Calculated properties

According to r²SCAN+rVV10, polar orthorhombic HfO<sub>2</sub> (space group 29) with cation-site Er at 18.8% and compensating O vacancies on 4.69% of the O sublattice (stress-free, one quasi-random Hf26Er6O61 cell) (remark: the polar phase is strongly distorted) has an average QTAIM atomic charge of Er of 2.22 e, an average QTAIM atomic charge of Hf of 2.72 e and an average QTAIM atomic charge of O of -1.38 e.

According to r²SCAN+rVV10, monoclinic P21/c HfO<sub>2</sub> with 12.5% cation-site Er doping and 3.12% of O sites vacant for charge compensation (stress-free, one quasi-random Hf28Er4O62 cell) has an average QTAIM atomic charge of Er of 2.21 e, an average QTAIM atomic charge of Hf of 2.71 e and an average QTAIM atomic charge of O of -1.37 e.

According to r²SCAN+rVV10, monoclinic P21/c HfO<sub>2</sub> with 6.25% cation-site Er doping and 1.56% of O sites vacant for charge compensation (clamped to the polar phase's (001) plane at +2% biaxial strain, in its own lowest orientation, one quasi-random Hf30Er2O63 cell) has an average QTAIM atomic charge of Er of 2.21 e, an average QTAIM atomic charge of Hf of 2.72 e and an average QTAIM atomic charge of O of -1.36 e.

At the r²SCAN+rVV10 level, monoclinic P21/c Hf<sub>0.5</sub>Zr<sub>0.5</sub>O<sub>2</sub> with 6.25% cation-site Er doping and 1.56% of O sites vacant for charge compensation (stress-free, one quasi-random Hf15Zr15Er2O63 cell) shows an average QTAIM atomic charge of Er of 2.21 e, an average QTAIM atomic charge of Hf of 2.72 e, an average QTAIM atomic charge of Zr of 2.68 e and an average QTAIM atomic charge of O of -1.36 e.

At the r²SCAN+rVV10 level, monoclinic (P21/c) ZrO2 with Er on 6.25% of the cation sites and compensating vacancies on 1.56% of the O sites (clamped to the polar phase's (001) plane at -2% biaxial strain, in its own lowest orientation, one quasi-random Zr30Er2O63 cell) shows an average QTAIM atomic charge of Er of 2.20 e, an average QTAIM atomic charge of Zr of 2.67 e and an average QTAIM atomic charge of O of -1.34 e.